First-principles data

ωB97M-V/SMD//B3LYP-D4 run on fourth transition state in the aqueous cleavage of the Ge-Si bond of Ge(SiH3)F2-SiH3 (a cluster model of SiGe) by HF2⁻, 3 further explicit waters, etchant at 1 mol/L, associative path; at this point: Ge-Si breaks finished: Ge(central)–Si(leaving) Wiberg index = 0.16, IAO net charge q(Ge) of the central atom = 1.41 e, q_IAO(leaving Si) = -0.26 e
ωB97M-V/SMD//B3LYP-D4 run on the second transition state in the aqueous oxidation of the Ge-Si bond of Ge(SiH3)F2-SiH3 (a cluster model of SiGe) by HO2⁻, 3 further explicit waters, etchant at 1 mol/L, multistep oxidation; at this point: Si-O forms, Ge-Si breaks and Ge-O breaks finished: Ge(central)–Si(leaving) Wiberg index = 0.83, IAO net charge q(Ge) of the central atom = 0.91 e, q_IAO(leaving Si) = 0.53 e
ωB97M-V/SMD//B3LYP-D4 run on transition state in the aqueous oxidation of the Ge-Si bond of GeH(GeH3)(SiH3)-SiH3 (a cluster model of SiGe) by peracetic acid, 3 further explicit waters, etchant at 1 mol/L, one-step oxidation; at this point: Ge-O forms, Si-O forms, Ge-Si breaks, O-O breaks and H transfer finished: Ge(central)–Si(leaving) Wiberg index = 0.74, IAO net charge q(Ge) of the central atom = -0.10 e, q_IAO(leaving Si) = 0.66 e, Wiberg bond order (WBO) of the forming germanium–oxygen bond = 0.14
ωB97M-V/SMD//B3LYP-D4 run on first transition state in the aqueous oxidation of the Ge-Si bond of Ge(OH)3-SiH3 (a cluster model of SiGe) by peracetic acid, 3 further explicit waters, etchant at 1 mol/L, multistep oxidation; at this point: Si-O forms and 2 H transfers finished: Ge(central)–Si(leaving) Wiberg index = 0.87, IAO net charge q(Ge) of the central atom = 1.27 e, q_IAO(leaving Si) = 0.53 e
ωB97M-V/SMD//B3LYP-D4 run on the first transition state in the aqueous oxidation of the Ge-Si bond of Ge(OSiH3)3-SiH3 (a cluster model of SiGe under its native oxide) by H2O2, 3 further explicit waters, etchant at 1 mol/L, multistep oxidation; at this point: Si-O forms and H transfer finished: Ge(central)–Si(leaving) Wiberg index = 0.84, IAO net charge q(Ge) of the central atom = 1.23 e, q_IAO(leaving Si) = 0.59 e
ωB97M-V/SMD//B3LYP-D4 run on second transition state in the aqueous oxidation of the Ge-Si bond of GeH2(OH)-SiH3 (a cluster model of SiGe) by HO2⁻, 3 further explicit waters, etchant at 1 mol/L, multistep oxidation; at this point: Ge-O forms, Ge-Si breaks and O-O breaks finished: Ge(central)–Si(leaving) Wiberg index = 0.56, IAO net charge q(Ge) of the central atom = 0.46 e, q_IAO(leaving Si) = 0.77 e, Wiberg bond order (WBO) of the forming germanium–oxygen bond = 0.15
ωB97M-V/SMD//B3LYP-D4 run on transition state in the aqueous oxidation of the Ge-Si bond of GeH2(SiH3)-SiH3 (a cluster model of SiGe) by H2O2 with HF, 3 further explicit waters, etchant at 1 mol/L, its parts already together, one-step oxidation; at this point: Ge-O forms, Si-O forms, Ge-Si breaks, O-O breaks and 4 H transfers finished: Ge(central)–Si(leaving) Wiberg index = 0.79, IAO net charge q(Ge) of the central atom = 0.01 e, q_IAO(leaving Si) = 0.62 e, Wiberg bond order (WBO) of the forming germanium–oxygen bond = 0.12
ωB97M-V/SMD//B3LYP-D4 run on Ge(OSiH₃)₃-SiH₃(aq), reactant, before attack at the bond written as a dash finished: Ge(central)–Si(leaving) Wiberg index = 0.91, IAO net charge q(Ge) of the central atom = 1.32 e, q_IAO(leaving Si) = 0.48 e, energy of the highest occupied molecular orbital = -10.519 eV, energy of the lowest unoccupied molecular orbital (which may be diffuse) = 0.756 eV
ωB97M-V/SMD//B3LYP-D4 run on first transition state in the aqueous oxidation of the Ge-Si bond of Ge(SiH3)(OH)2-SiH3 (a cluster model of SiGe) by H2O2, 4 further explicit waters, etchant at 1 mol/L, multistep oxidation; at this point: Si-O forms and 2 H transfers finished: Ge(central)–Si(leaving) Wiberg index = 0.88, IAO net charge q(Ge) of the central atom = 0.76 e, q_IAO(leaving Si) = 0.58 e
ωB97M-V/SMD//B3LYP-D4 run on transition state in the aqueous oxidation of the Ge-Si bond of Ge(SiH3)(OH)2-SiH3 (a cluster model of SiGe) by H2O2, no further explicit waters, etchant at 1 mol/L, one-step oxidation; at this point: Ge-O forms, Si-O forms, Ge-Si breaks, O-O breaks and H transfer (remark: probably too high, as this functional overestimates saddles with a long O-O bond) finished: Ge(central)–Si(leaving) Wiberg index = 0.63, IAO net charge q(Ge) of the central atom = 0.88 e, q_IAO(leaving Si) = 0.60 e, Wiberg bond order (WBO) of the forming germanium–oxygen bond = 0.16
ωB97M-V/SMD//B3LYP-D4 run on the second transition state in the aqueous cleavage of the Ge-Si bond of GeH(OH)2-SiH3 (a cluster model of SiGe) by OH⁻, 3 further explicit waters, etchant at 1 mol/L, associative path; at this point: Ge-Si breaks finished: Ge(central)–Si(leaving) Wiberg index = 0.22, IAO net charge q(Ge) of the central atom = 1.40 e, q_IAO(leaving Si) = -0.27 e
ωB97M-V/SMD//B3LYP-D4 run on the second transition state in the aqueous oxidation of the Ge-Si bond of GeH2(SiH3)-SiH3 (a cluster model of SiGe) by H2O2 with NH3, 3 further explicit waters, etchant at 1 mol/L, its parts already together, multistep oxidation; at this point: Ge-Si breaks finished: Ge(central)–Si(leaving) Wiberg index = 0.31, IAO net charge q(Ge) of the central atom = -0.33 e, q_IAO(leaving Si) = 0.87 e
ωB97M-V/SMD//B3LYP-D4 run on first intermediate in the aqueous cleavage of the Ge-Si bond of Ge(OSiH3)(SiH3)2-SiH3 (a cluster model of SiGe under its native oxide) by OH⁻, 3 further explicit waters, etchant at 1 mol/L, associative path; at this point: adduct finished: Ge(central)–Si(leaving) Wiberg index = 0.97, IAO net charge q(Ge) of the central atom = 0.32 e, q_IAO(leaving Si) = 0.45 e
ωB97M-V/SMD//B3LYP-D4 run on TS2 for Ge–Si bond cleavage in GeHF₂-SiH₃ (SiGe cluster model) by aqueous HF₂⁻, 3 further explicit waters, etchant at 1 mol/L, associative path; at this point: Ge-F forms and 2 H transfers finished: Ge(central)–Si(leaving) Wiberg index = 0.92, IAO net charge q(Ge) of the central atom = 1.14 e, q_IAO(leaving Si) = 0.41 e, Wiberg bond order (WBO) of the forming germanium–fluorine bond = 0.19
ωB97M-V/SMD//B3LYP-D4 run on first intermediate in the aqueous oxidation of the Ge-Si bond of Ge(SiH3)(OH)2-SiH3 (a cluster model of SiGe) by HO2⁻, 3 further explicit waters, etchant at 1 mol/L, multistep oxidation; at this point: adduct finished: Ge(central)–Si(leaving) Wiberg index = 0.93, IAO net charge q(Ge) of the central atom = 0.85 e, q_IAO(leaving Si) = 0.41 e
ωB97M-V/SMD//B3LYP-D4 run on the first intermediate in the aqueous oxidation of the Ge-Si bond of Ge(SiH3)(OH)2-SiH3 (a cluster model of SiGe) by peracetic acid, 3 further explicit waters, etchant at 1 mol/L, multistep oxidation; at this point: adduct finished: Ge(central)–Si(leaving) Wiberg index = 0.93, IAO net charge q(Ge) of the central atom = 0.80 e, q_IAO(leaving Si) = 0.45 e
ωB97M-V/SMD//B3LYP-D4 run on first transition state in the aqueous oxidation of the Ge-Si bond of Ge(SiH3)3-SiH3 (a cluster model of SiGe) by HO2⁻, 3 further explicit waters, etchant at 1 mol/L, multistep oxidation; at this point: Si-O forms (remark: the vibrations don't confirm a saddle) finished: Ge(central)–Si(leaving) Wiberg index = 0.97, IAO net charge q(Ge) of the central atom = -0.29 e, q_IAO(leaving Si) = 0.50 e
ωB97M-V/SMD//B3LYP-D4 run on first intermediate in Ge–Si bond rupture by aqueous HF₂⁻ attack on a GeF₃–SiH₃ cluster representing SiGe, 3 further explicit waters, etchant at 1 mol/L, associative path; at this point: adduct finished: Ge(central)–Si(leaving) Wiberg index = 0.91, IAO net charge q(Ge) of the central atom = 1.47 e, q_IAO(leaving Si) = 0.42 e
ωB97M-V/SMD//B3LYP-D4 run on second transition state in the aqueous oxidation of the Ge-Si bond of GeHF2-SiH3 (a cluster model of SiGe) by H2O2, 3 further explicit waters, etchant at 1 mol/L, multistep oxidation; at this point: Ge-Si breaks and H transfer finished: Ge(central)–Si(leaving) Wiberg index = 0.49, IAO net charge q(Ge) of the central atom = 0.80 e, q_IAO(leaving Si) = 0.79 e
ωB97M-V/SMD//B3LYP-D4 run on the second transition state in the aqueous oxidation of the Ge-Si bond of Ge(SiH3)(OH)2-SiH3 (a cluster model of SiGe) by H2O2, 4 further explicit waters, etchant at 1 mol/L, multistep oxidation; at this point: Ge-O forms, Ge-Si breaks, O-O breaks and 3 H transfers finished: Ge(central)–Si(leaving) Wiberg index = 0.37, IAO net charge q(Ge) of the central atom = 0.65 e, q_IAO(leaving Si) = 0.84 e, Wiberg bond order (WBO) of the forming germanium–oxygen bond = 0.19
ωB97M-V/SMD//B3LYP-D4 run on first intermediate in the aqueous oxidation of the Ge-Si bond of Ge(OSiH3)2(SiH3)-SiH3 (a cluster model of SiGe under its native oxide) by HO2⁻, 3 further explicit waters, etchant at 1 mol/L, multistep oxidation; at this point: with the bond whole finished: Ge(central)–Si(leaving) Wiberg index = 0.47, IAO net charge q(Ge) of the central atom = 0.59 e, q_IAO(leaving Si) = 0.80 e
ωB97M-V/SMD//B3LYP-D4 run on the transition state in the aqueous cleavage of the Ge-Si bond of Ge(OSiH3)3-SiH3 (a cluster model of SiGe under its native oxide) by HF, 3 further explicit waters, etchant at 1 mol/L, direct path with no adduct; at this point: Ge-F forms, Ge-Si breaks and 4 H transfers finished: Ge(central)–Si(leaving) Wiberg index = 0.43, IAO net charge q(Ge) of the central atom = 1.53 e, q_IAO(leaving Si) = 0.54 e, Wiberg bond order (WBO) of the forming germanium–fluorine bond = 0.43
ωB97M-V/SMD//B3LYP-D4 run on the second intermediate in the aqueous cleavage of the Ge-Si bond of Ge(SiH3)F2-SiH3 (a cluster model of SiGe) by F⁻, 3 further explicit waters, etchant at 1 mol/L, associative path; at this point: adduct finished: Ge(central)–Si(leaving) Wiberg index = 0.87, IAO net charge q(Ge) of the central atom = 1.07 e, q_IAO(leaving Si) = 0.33 e, Wiberg bond index of the newly formed Ge–O bond = 0.22
ωB97M-V/SMD//B3LYP-D4 run on second intermediate in the aqueous oxidation of the Ge-Si bond of GeH(SiH3)F-SiH3 (a cluster model of SiGe) by HO2⁻, 3 further explicit waters, etchant at 1 mol/L, multistep oxidation; at this point: with the bond whole finished: Ge(central)–Si(leaving) Wiberg index = 0.90, IAO net charge q(Ge) of the central atom = 0.41 e, q_IAO(leaving Si) = 0.65 e
ωB97M-V/SMD//B3LYP-D4 run on second transition state in the aqueous oxidation of the Ge-Si bond of Ge(OSiH3)(SiH3)2-SiH3 (a cluster model of SiGe under its native oxide) by HO2⁻, 3 further explicit waters, etchant at 1 mol/L, multistep oxidation; at this point: Si-O forms and Ge-O breaks finished: Ge(central)–Si(leaving) Wiberg index = 0.93, IAO net charge q(Ge) of the central atom = 0.29 e, q_IAO(leaving Si) = 0.52 e
ωB97M-V/SMD//B3LYP-D4 run on third transition state in the aqueous cleavage of the Ge-Si bond of GeHF2-SiH3 (a cluster model of SiGe) by F⁻, 3 further explicit waters, etchant at 1 mol/L, associative path; at this point: Ge-Si breaks finished: Ge(central)–Si(leaving) Wiberg index = 0.14, IAO net charge q(Ge) of the central atom = 1.56 e, q_IAO(leaving Si) = -0.27 e
ωB97M-V/SMD//B3LYP-D4 run on the second transition state in the aqueous oxidation of the Ge-Si bond of GeH2(SiH3)-SiH3 (a cluster model of SiGe) by HO2⁻, 2 further explicit waters, etchant at 1 mol/L, multistep oxidation; at this point: Ge-O forms, Ge-Si breaks and O-O breaks finished: Ge(central)–Si(leaving) Wiberg index = 0.58, IAO net charge q(Ge) of the central atom = -0.09 e, q_IAO(leaving Si) = 0.76 e, Wiberg bond order (WBO) of the forming germanium–oxygen bond = 0.13
ωB97M-V/SMD//B3LYP-D4 run on first intermediate in the aqueous oxidation of the Ge-Si bond of Ge(OSiH3)(SiH3)2-SiH3 (a cluster model of SiGe under its native oxide) by H2O2, 3 further explicit waters, etchant at 1 mol/L, multistep oxidation; at this point: with the bond whole finished: Ge(central)–Si(leaving) Wiberg index = 0.44, IAO net charge q(Ge) of the central atom = 0.07 e, q_IAO(leaving Si) = 0.83 e
ωB97M-V/SMD//B3LYP-D4 run on first intermediate in the aqueous cleavage of the Ge-Si bond of Ge(SiH3)2(OH)-SiH3 (a cluster model of SiGe) by F⁻, 3 further explicit waters, etchant at 1 mol/L, associative path; at this point: adduct finished: Ge(central)–Si(leaving) Wiberg index = 0.97, IAO net charge q(Ge) of the central atom = 0.34 e, q_IAO(leaving Si) = 0.44 e, Wiberg bond index of the newly formed Ge–F bond = 0.18
ωB97M-V/SMD//B3LYP-D4 run on first transition state in the aqueous oxidation of the Ge-Si bond of Ge(SiH3)(OH)2-SiH3 (a cluster model of SiGe) by H2SO5, 3 further explicit waters, etchant at 1 mol/L, its parts already together, multistep oxidation; at this point: Ge-O forms and H transfer finished: Ge(central)–Si(leaving) Wiberg index = 0.93, IAO net charge q(Ge) of the central atom = 0.82 e, q_IAO(leaving Si) = 0.43 e, Wiberg bond order (WBO) of the forming germanium–oxygen bond = 0.35
ωB97M-V/SMD//B3LYP-D4 run on intermediate in the aqueous cleavage of the Ge-Si bond of Ge(SiH3)(OH)2-SiH3 (a cluster model of SiGe) by HO2⁻ (keeping its O-O bond), 3 further explicit waters, etchant at 1 mol/L, associative path; at this point: adduct finished: Ge(central)–Si(leaving) Wiberg index = 0.92, IAO net charge q(Ge) of the central atom = 0.86 e, q_IAO(leaving Si) = 0.40 e
ωB97M-V/SMD//B3LYP-D4 run on the third transition state in the aqueous cleavage of the Ge-Si bond of GeF3-SiH3 (a cluster model of SiGe) by F⁻, 3 further explicit waters, etchant at 1 mol/L, associative path; at this point: Ge-Si breaks and 2 H transfers finished: Ge(central)–Si(leaving) Wiberg index = 0.17, IAO net charge q(Ge) of the central atom = 1.83 e, q_IAO(leaving Si) = -0.02 e